Calculated properties

Crystal & Symmetry & Case & Method & Result \\
\hline
GaAl₅PAs₅ & P3m1, No. 156 & +2.4% biaxial strain parallel to (0001) & GGA-PBEsol & elastic strain energy 12.84 meV/atom; average in-plane stress (tensile positive) 3.691 GPa \\
SnB₂TiO₆ & R3̄, No. 148 & +1.6% biaxial strain parallel to (112̄0) & r2SCAN meta-GGA & elastic strain energy 3.961 meV/atom; average in-plane stress (tensile positive) 3.482 GPa \\
α-Ge₃N₄ & - & -1.2% uniaxial strain parallel to [112̄0] & MACE-MPA-0+D3(BJ) (machine-learned potential) & elastic strain energy 1.133 meV/atom; uniaxial stress (tension positive) -2.367 GPa \\
Hg3Zn2Te5 & I-4m2 & -2.4% uniaxial strain along [001] & PET-OMAD-S+D3(BJ) (machine-learned potential) & elastic strain energy 1.302 meV/atom; uniaxial stress (tension positive) -0.561 GPa \\
BaSrSn2N4 & I-4 & +1% uniaxial strain along [110], other dimensions held & vdW-DF-cx & elastic strain energy 0.699 meV/atom; uniaxial stress (tension positive) 1.355 GPa \\
AlB2N3 & Imm2 & +2% biaxial strain in the (010) plane & optB88-vdW & elastic strain energy 12.05 meV/atom; average in-plane stress (tensile positive) 12.43 GPa \\
wurtzite GaP & P63mc & +1.5% biaxial strain in the (11-20) plane, other dimensions held & GFN1-xTB (tight binding) & elastic strain energy 5.128 meV/atom; average in-plane stress (tensile positive) 2.342 GPa \\
RbKPdBr₄ & Pmmm, No. 47 & +2.25% [001]/[100] shear strain & r2SCAN meta-GGA & elastic strain energy 0.379 meV/atom; shear component of the stress tensor 0.150 GPa \\